First-principles data

We ran PBE+D3(BJ) on HfVS$_4$ in P$\bar{6}$m2, no. 187 (biaxially strained by +1.6% in the (0001) plane, cell otherwise fixed) and found that its density of states within about 0.2 eV of the Fermi level is 0.329 states/eV per atom, its spin polarisation near the Fermi level is -48.57 %, its largest spin moment on one atom is 0.850 μB and its mean in-plane stress, positive in tension is 3.214 GPa.